PET-OMat-S (machine-learned potential) predicts that a neutral vacancy on the tellurium sublattice (VTe) (next to 1 Mg and 3 Zn) in Mg1 S3 Te2 Zn4 (Cm, #8) (relative to the pure elements, supercell of 30 atoms) has a formation energy of 2.5 eV.
DFT-PBEsol predicts that a neutral native antimony interstitial (Sbᵢ) in Al1 As2 Ga5 Sb4 (Pm, #6) (relative to the pure elements, supercell of 24 atoms) has a formation energy of 2.5 eV.
DFT-PBEsol gives a neutral vacancy on the calcium sublattice (VCa) in Ca1 Ga2 O4 (Fd3̄m, #227) (relative to the pure elements, supercell of 28 atoms) a formation energy of 8.9 eV.
DFT-PBEsol predicts that a neutral vacancy on the zinc sublattice (VZn) (next to 4 Sc, 3 Zn and 4 Zr) in Sc2 Zn2 Zr3 (R3m, #160) (relative to the pure elements, supercell of 28 atoms) has a formation energy of 1.8 eV.
vdW-DF2 predicts that neutral interstitial hydrogen (Hᵢ) in Cd4 S1 Se1 Te2 (P4̄m2, #115) (relative to the pure elements, supercell of 32 atoms) (remark: doubtful: it includes the strain energy of another functional's geometry) has a formation energy of 1.8 eV.
DFT-r2SCAN gives a neutral vacancy on the tellurium sublattice (VTe) (next to 3 Zr) in Ta1 Te8 Zr3 (R3̄m, #166) (relative to the pure elements, supercell of 24 atoms) (remark: doubtful: it includes the strain energy of another functional's geometry) a formation energy of 3.1 eV.
MS2 gives neutral interstitial argon (Arᵢ) in Al1 Mo2 O8 Tl1 (P3̄m1, #164) (relative to the pure elements, supercell of 36 atoms) (remark: doubtful: it includes the strain energy of another functional's geometry) a formation energy of 1.0 eV.
DFT-r2SCAN predicts that a neutral vacancy on the antimony sublattice (VSb) (site 2 of 2) in Al6 As3 P1 Sb2 (Pm, #6) (relative to the pure elements, supercell of 24 atoms) has a formation energy of 3.6 eV.
r2SCAN+rVV10 gives a neutral native rubidium interstitial (Rbᵢ) in Cd1 Pb1 Rb2 (Cmcm, #63) (relative to the pure elements, supercell of 32 atoms) (remark: doubtful: it includes the strain energy of another functional's geometry) a formation energy of 0.7 eV.
HSE06+D3(BJ) predicts that a neutral hafnium antisite on the zirconium site (Hf_Zr) in Hf2 S10 V1 Zr2 (C2/m, #12) (relative to the pure elements, supercell of 30 atoms) (remark: doubtful: it includes the strain energy of another functional's geometry) has a formation energy of 0.2 eV.
DFT-PBEsol gives a neutral vacancy on the platinum sublattice (VPt) (next to 4 Nb and 8 Pt) in Nb1 Pd2 Pt5 (I4/mmm, #139) (relative to the pure elements, supercell of 32 atoms) a formation energy of 1.4 eV.
DFT-r2SCAN gives a neutral vacancy on the nitrogen sublattice (VN) (site 4 of 7) in In1 N7 Sc4 Y2 (Imm2, #44) (relative to the pure elements, supercell of 28 atoms) a formation energy of 4.1 eV.
DFT-PBEsol gives a neutral vacancy on the iridium sublattice (VIr) (next to 12 Ir) in Ir2 Rh1 (P4/mmm, #123) (supercell size: 54 atoms, chemical potential limit: Ir-rich) a formation energy of 2.1 eV.
DFT-r2SCAN gives a neutral vacancy on the manganese sublattice (VMn) in As1 H2 Mn1 O5 (C2/c, #15) (relative to the pure elements, supercell of 36 atoms) (remark: not the ground state; doubtful: it includes the strain energy of another functional's geometry) a formation energy of 7.7 eV.
SCAN gives neutral interstitial hydrogen (Hᵢ) in Si13 Sn1 (I4̄m2, #119) (supercell size: 28 atoms, chemical potential limit: Sn-rich) (remark: doubtful: it includes the strain energy of another functional's geometry) a formation energy of 1.5 eV.
r2SCAN+SOC predicts that a neutral vacancy on the germanium sublattice (VGe) (next to 1 C) in C1 Ge3 Si8 (Cm, #8) (relative to the pure elements, supercell of 36 atoms) (remark: doubtful: it includes the strain energy of another functional's geometry) has a formation energy of 1.2 eV.
PET-OMat-S (machine-learned potential) predicts that a neutral cadmium antisite on the zirconium site (CdZr) in Cd3 Zr1 (Pm3̄m, #221) (supercell size: 32 atoms, chemical potential limit: Cd-rich) has a formation energy of 0.4 eV.
DFT-HSE06 predicts that neutral interstitial lithium (Liᵢ) in Pb4 S5 Se2 Sn3 (Cm, #8) (relative to the pure elements, supercell of 42 atoms) (remark: doubtful: it includes the strain energy of another functional's geometry) has a formation energy of -0.5 eV.
DFT-r2SCAN gives a neutral Ag vacancy (site 4 of 4) in CoAg4Al3 (R3m) (32-atom cell, from the pure elements) (remark: doubtful: it includes the strain energy of another functional's geometry) a formation energy of 0.7 eV.
HSE06+D3(BJ) gives a neutral vacancy on the tin sublattice (VSn) (site 4 of 4) in Cd1 Mg1 O6 Sn4 (Cm, #8) (relative to the pure elements, supercell of 36 atoms) (remark: doubtful: it includes the strain energy of another functional's geometry) a formation energy of 2.3 eV.
PET-OMat-S (machine-learned potential) gives a neutral Si vacancy (site 3 of 4) in Ti3Mo2Si3 (Amm2) (32-atom cell, from the pure elements) a formation energy of 3.5 eV.
DFT-r2SCAN gives a neutral vacancy on the nitrogen sublattice (VN) (site 3 of 3) in N6 Nb5 Zr1 (P6̄m2, #187) (relative to the pure elements, supercell of 48 atoms) a formation energy of 3.3 eV.
BLYP gives a neutral native vanadium interstitial in Si6 Ti9 V1 (P312, #149) (relative to the pure elements, supercell of 32 atoms) (remark: doubtful: it includes the strain energy of another functional's geometry) a formation energy of 3.1 eV.
PET-MAD-S 1.6 (machine-learned potential) gives a neutral vacancy on the silver sublattice (VAg) in Ag1 Pd1 Sc2 (Fm3̄m, #225) (relative to the pure elements, supercell of 32 atoms) a formation energy of 1.0 eV.